Computed values

- uncharged aqueous species [RuO2(C2O4)(H2O)], trigonal bipyramidal, triplet, ligand bound by 2 carboxyl O; ligand, in any protonation state: oxalate: ωB97M-V/SMD//B3LYP-D4 with 12 explicit outer waters total outer-water charge (IAO) 0.24 e
- layer of adsorbed CH3CH(CH2)CH3 on Al-terminated D0₂₃-ZrAl3(110), 1.47 nm² cell: rev-vdW-DF2 (remark: not checked against measurements; the surface itself rearranges; may be far too high, as forms that rebuild the surface were set aside) adlayer formation energy per adsorbate at 6.1/nm², with gaseous CH4 and H2 as reference states 2.90 eV
- bare Al(111) surface, ordered monolayer of the carboxylic acid C7H6O2 (R-COOH → RCOO* + ½ H2, R = phenyl), 4.15 molecules per nm², 2 per cell: r2SCAN+rVV10 on rev-vdW-DF2 geometries (remark: not checked against measurements) φ (uncoated substrate) 4.15 eV
- potassium metatantalate (KTaO3) (Pm-3m, cubic), (1 0 0) slab, cubic perovskite structure, 16.0 Å slab, relaxed in the 1×1 cell, cut between atomic planes 2.00 Å apart, with K and O outermost on one side and Ta and O on the other, on the side cut with Ta and O outermost, for the O atom 2.07 Å below the outermost atom: r²SCAN (remark: may depend on the slab's thickness) z − z_bulk (z along the outward surface normal) 0.13 Å, lateral atomic relaxation from the bulk-truncated position 0.00 Å, Bader effective charge Q -1.19 e, shortest O-Ta interatomic distance 1.817 Å
- Mo (Im-3m), ordered alloy with Sc on 1 of 16 Mo sites, neutral Mo15Sc cell of symmetry Pm-3m, in tension along [100], other stresses relaxed: GGA-PBEsol (remark: not checked against measurements; earlier instabilities weren't tested) tensile σ_ideal (first true-stress peak) 28.0 GPa, engineering strain corresponding to the ideal tensile strength 13.2 %, relative change in theoretical tensile strength σ_th vs. the pure host -7.1 %
- B at the Σ11(113)[1-10] STGB in bcc W, 1.0 solute atoms per nm²: r²SCAN (remark: this method missed its lab check) segregation energy at the most favorable segregation site, referenced to the lowest-energy bulk W site (negative means segregation is favorable) -4.48 eV
- zinc-blende CdTe (F-43m), Ag on Cd's site next to interstitial H, charge 0, C3v symmetry, atom: the defect's H, with 1 Te and 1 Ag as neighbours: r²SCAN largest principal self-force constant with all other atoms frozen 11.2 eV/Å², on-site IFC (intermediate axis, other atoms fixed) 0.59 eV/Å², on-site force constant along the softest direction (all other atoms fixed) 0.55 eV/Å², decrease in harmonic zero-point energy on replacing hydrogen with deuterium 45 meV
- C on O's site with added H near the interface of amorphous SiO2 on amorphous InGaZnO4 (model 2), 1.9 Å into the amorphous InGaZnO4 from interface 1: TASK (remark: one site in one model; a metastable level in HSE06; its depth differs with its charge; the same calculation in HSE06 missed its lab check) E_t − E_v (0/-1), a-InGaZnO4 1.32 eV
- α-quartz germanium(IV) oxide (P3121, trigonal), interstitial Sn atom, in the lowest form on its migration path: GGA-PBEsol (remark: depends on the cell's size; a rival form or path lies close; not checked against measurements) relaxation volume for q = +4, E_F at the VBM -17.9 Å3, defect relaxation volume in charge state +4 at E_F = E_CBM 2.1 Å3
- amorphous Ga-Zn oxide (Ga:Zn = 1:5), Zn atom (bonded to 4 O; 2.55 Å from the defect) at interstitial H (charge +1; as a hydroxyl; nearest metals Zn at 2.5 Å, Zn at 2.6 Å, Zn at 2.6 Å, Zn at 2.7 Å and Zn at 2.7 Å): r²SCAN (remark: such values missed their lab check; a learned potential made the glass; includes a lasting rearrangement of the glass) ⁶⁷Zn quadrupole coupling C_Q (eQV_zz/h) 36.9 MHz, asymmetry parameter η of the electric field gradient tensor 0.50
- bare rutile SnO2(110), ordered monolayer of the phosphonic acid C6H6F9O3P (R-PO(OH)2 → RPO3H* + H*, R = 1H,1H,2H,2H-perfluorohexyl, H* on a surface anion), 2.33 molecules per nm², 1 per cell: r2SCAN+rVV10 on rev-vdW-DF2 geometries (remark: not checked against measurements; sensitive to the slab's thickness; protons moved, so the layer isn't quite the equation's product) monolayer formation energy per molecule from the uncoated substrate and the vapor (negative values favorable) -4.81 eV
- Sr-Ge co-doped wurtzite GaN with 4.17% Sr and 4.17% Ge on the cation sites, stress-free, one quasi-random Ga44Sr2Ge2N48 cell, lowest unconstrained path found for polarization reversal in 48 formula units: r2SCAN+rVV10 V_TS per cation 23.73 Å3, c/a ratio in the transition-state geometry 1.639, calculated electronic band gap (at the transition state) 1.61 eV
- SiO2/Si(001) structure after nitridation, Si dangling bond (backed by three O) with P in place of the Si (charge 0; 5.9 Å into the amorphous SiO2 from the interface; nearest its centre are P at 0.0 Å, O at 1.6 Å and O at 1.6 Å) in a stack: PBEsol on HSE06 geometries (remark: atoms' shifts narrowly missed their lab check; one small model of the interface) defect-induced initial-state O 1s binding-energy shift for one atom 3.4 Å from the defect center (lower-valued of 2 site types at that distance) -0.03 eV, initial-state contribution to the defect-induced O 1s binding-energy shift ΔE_B of an individual atom 3.4 Å from the defect center (algebraically higher of 2 distinct shifts at that distance) 0.03 eV, defect-induced initial-state O 1s binding-energy shift for one atom 3.5 Å from the defect center (lower-valued of 2 site types at that distance) -0.03 eV, initial-state contribution to the defect-induced O 1s binding-energy shift ΔE_B of an individual atom 3.5 Å from the defect center (algebraically higher of 2 distinct shifts at that distance) 0.03 eV, defect-induced initial-state O 1s binding-energy shift for one atom 3.6 Å from the defect center (lower-valued of 2 site types at that distance) -0.06 eV, initial-state contribution to the defect-induced O 1s binding-energy shift ΔE_B of an individual atom 3.6 Å from the defect center (algebraically higher of 2 distinct shifts at that distance) 0.01 eV
- amorphous In-Zn mixed oxide with a molar In-to-Zn ratio of 1:5, Zn atom (bonded to 4 O; 3.19 Å from the defect) at interstitial H (charge +1; as a hydroxyl; nearest metals Zn at 2.2 Å, Zn at 2.3 Å, Zn at 2.5 Å, Zn at 2.8 Å and Zn at 2.9 Å): HSE06 on r2SCAN geometries (remark: such values missed their lab check; a learned potential made the glass; the sign means little, as η is near 1) ⁶⁷Zn quadrupole coupling C_Q (eQV_zz/h) -11.0 MHz
- W(OH)3Cl2 + H2O → W(OH)4Cl + HCl (gas-phase protonolysis): PBE0-D3(BJ)//ωB97X-D3(BJ) (remark: the same calculation in ωB97M-V missed its lab check on activation energies; the saddle lies below the separated products; a structure keeps a stray imaginary mode; strong spin-orbit coupling is left out) ΔH‡ (298 K, doublet path, vs. separated reactants) 9.6 kJ mol⁻¹
- bare Ta(110), N atom (in C6H18N3Ti; bonded to 2 C and Ti, and to Ta of the surface; one of 2 alike) of the adsorbed product of the step Ti(NMe2)4 → Ti(NMe2)3* + NMe2*, coverage 0.81 per nm²: RPBE ΔSCF on r2SCAN+rVV10 geometries (remark: not checked against measurements; the product may have lower forms) N 1s BE shift vs. N bonded to 2 C and Ti in Ti(NMe2)4(g) (adsorbate-free surface WF added) 0.49 eV